Computed values

1. sodium magnesium manganese chloride (Na2MgMn3Cl11) [#8]: r2SCAN+U formation energy from the elements -1.71 eV per atom
2. Cs3 O3 P1 S1 [#11]: DFT (r2SCAN) formation energy from the elements -2.07 eV per atom
3. Cl8 N4 Tc3 W1 [#5]: DFT (r2SCAN) (remark: the magnetic order is undecided) largest local moment 0.32 Bohr magnetons, magnetization 0.03 T, energetic preference for ferromagnetism over the lowest-lying alternative ordering 0.0 meV per magnetic atom
4. MoFeAl4 [P6422]: DFT (r2SCAN) formation energy from the elements -0.17 eV per atom
5. sodium manganese chloride (Na2Mn2Cl7) [#12]: r2SCAN+U theoretical density 2.56 g/cm3, E_compound − E_competing phases 43 meV per atom
6. AgAlTe2 [I-42d]: hybrid DFT (HSE06) net magnetic moment μ 0.00 Bohr magnetons per atom
7. mercury monobromide [#139]: r2SCAN+D4 theoretical density 7.59 g/cm3, E_compound − E_competing phases -65 meV per atom; vs measured: density = 7.51 g/cm³
8. copper rhodium oxide (Cu4Rh5O10) [#12]: DFT (r2SCAN) net magnetic moment μ 0.05 Bohr magnetons per atom
9. titanium iron germanide (TiFeGe) [#189]: DFT (r2SCAN) K0 144 GPa
10. holmium hafnium nitride (Ho6Hf2N7) [#225]: DFT (r2SCAN) (remark: 4f moments left out) net magnetic moment μ 0.00 Bohr magnetons per atom
11. Cs3Co2(ClO4)Cl6 [Cmm2]: r2SCAN+U+rVV10 theoretical density 3.50 g/cm3
12. Ba3TiTc2O9 [Amm2]: r2SCAN+U theoretical density 6.79 g/cm3, E_compound − E_competing phases -1 meV per atom
13. manganous chloride [#10]: DFT (PBE) formation energy from the elements -1.09 eV per atom; vs measured: MnCl2 (R-3m): formation enthalpy = -482.4 kJ/mol (298 K)
14. PbNi3O6 [Cmcm]: PET-OMat, harmonic (on a structure that the potential relaxed and DFT didn't) minimum optical mode frequency at Γ from a machine-learning force field (MLFF, imaginary modes negative) 54 cm^-1, maximum phonon frequency at Γ from a machine-learned interatomic potential (no NAC) 550 cm^-1, lowest phonon frequency at cell-doubling wavevectors from a machine-learning potential (negative if imaginary) 34 cm^-1, imaginary soft-mode frequency from an ML potential (most negative value, 0 if none) 0 cm^-1, upper limit of the phonon spectrum predicted by an ML potential 559 cm^-1, ⟨ωph⟩ (ML potential) 308 cm^-1
15. hafnium tin selenide (Hf5Sn2Se12) [#12]: hybrid DFT (HSE06) calculated direct band gap 1.35 eV
16. Ca2Pt3Ga [R-3m]: rev-vdW-DF2 calculated energy gap 0.00 eV
17. ZrVCoAl intermetallic [#216]: DFT (PBE) formation energy from the elements -0.27 eV per atom
18. ytterbium oxide chloride [#198]: PBEsol with Hubbard-I f levels calculated Eg in the Hubbard-I limit (zero or 4f-level-limited) 3.8 eV
19. PaAl8 intermetallic [#139]: DFT (r2SCAN) K0 91 GPa
20. rubidium silver iron chloride (Rb2AgFeCl6) [#12]: r2SCAN+rVV10 calculated direct band gap 0.61 eV
21. BaRu2O5F2 [C2], transition: Néel: r2SCAN linear response θCW (linear response) -1107 K
22. thallium indium oxide (TlInO2) [#46]: r2SCAN+rVV10 volume per atom 18.1 Å3/atom
23. CuAl2-type Ta2Ni [#140]: DFT (r2SCAN) K0 231 GPa
24. As1 Fe3 Ge2 [#191]: DFT (r2SCAN) volume per atom 14.7 Å3/atom